Calculated properties

With DFT-PBEsol, we obtain for the barium lead strontium oxide BaPb₂SrO₄ (space group P4/mmm, #123) (remark: doubtful: the cell and its end members may not have kept one structure) a mixing enthalpy with respect to Pm-3m Ba₃SrO₄ and Pm-3m Pb₃SrO₄ of -16.26 meV per atom.